First-principles data

According to r2SCAN+rVV10, O-adsorbed Al(110) (θ = 13.3 O/nm², initially adsorbate-free surface) (0.90 nm^2 surface supercell) (remark: a rebuilt layer, which a real surface needn't reach; from a provisional projection) has a mean ICOHP of the intact Al–Al back bonds before modification, for surface Al bonded to 1 O of the added atoms of -1.81 eV and a mean ICOHP of the intact Al–Al back bonds after modification, for surface Al bonded to 1 added O of -2.27 eV.
According to r2SCAN+rVV10, the surface formed by adsorbing HBr on bare AlN(10-10) at an areal density of 2.2 nm⁻² (0.93 nm^2 surface supercell) (remark: from a provisional projection) has an initial-state average ICOHP of the back bonds to Al left unbroken, for surface N that gains 1 added H neighbors of -6.81 eV and a mean ICOHP of the intact N–Al back bonds after modification, for surface N bonded to 1 added H of -5.52 eV.